We ran LAK on r2SCAN geometries on Ga-doped 4H-SiC (P6₃mc, 1.56% of Si sites substituted, 7.6×10²⁰ cm⁻³) (dopants: neutral and periodic, site: hexagonal, neighbors: 4 C, lattice: undoped r2SCAN, site symmetry: 3m, SOC: off) (remark: not checked against measurements; another form is close in energy, and other methods may prefer it) and found that its host-core-aligned shift of the valence band maximum (VBM) with doping is 0.106 eV, its VBM spectral weight is 83 %, its Ga share of the VB edge is 3.9 %, its conduction-band shift ΔEc relative to the undoped crystal, aligned at the host cores is 0.054 eV, its remaining spectral weight at the bottom of the conduction band is 99 % and its gallium character of the conduction band edge is 0.5 %.

When InP (F-43m) with 6.25% of the P atoms replaced by Ge (1.2×10²¹ cm⁻³) (periodic impurity array (q = 0), undoped r2SCAN+rVV10 latt. params., w/o SOC) is calculated with HSE06 on r2SCAN geometries (remark: not checked against measurements), the host-core-aligned shift of the valence band maximum (VBM) with doping is 0.293 eV, the VBM spectral weight is 85 %, the Ge share of the VB edge is 13 %, the conduction-band shift ΔEc relative to the undoped crystal, aligned at the host cores is 0.123 eV, the remaining spectral weight at the bottom of the conduction band is 97 % and the germanium character of the conduction band edge is 2.6 %.

We ran r²SCAN on Si (Fd-3m) with Te on 0.463% of the Si sites (2.3×10²⁰ cm⁻³) (periodic array of neutral dopants, at the undoped r2SCAN lattice, no spin-orbit coupling) (remark: not checked against measurements; its carriers are neither clearly free nor bound) and found that its host-core-aligned shift of the valence band maximum (VBM) with doping is -0.024 eV, its VBM spectral weight is 99 %, its Te share of the VB edge is 0.6 %, its conduction-band shift ΔEc relative to the undoped crystal, aligned at the host cores is -0.072 eV, its remaining spectral weight at the bottom of the conduction band is 89 % and its tellurium character of the conduction band edge is 4.6 %.

We ran HSE06 on r2SCAN geometries on Si3Ge (P-4m2) with C on 4.17% of the Si sites (1.5×10²¹ cm⁻³) (ordered alloy, periodic array of neutral dopants, site beside 4 Si, at the undoped r2SCAN lattice, site symmetry -42m, no spin-orbit coupling) (remark: not checked against measurements; another form is close in energy, and other methods may prefer it) and found that its host-core-aligned shift of the valence band maximum (VBM) with doping is 0.002 eV, its VBM spectral weight is 93 %, its C share of the VB edge is 2.6 %, its conduction-band shift ΔEc relative to the undoped crystal, aligned at the host cores is -0.049 eV, its remaining spectral weight at the bottom of the conduction band is 98 % and its carbon character of the conduction band edge is 0.0 %.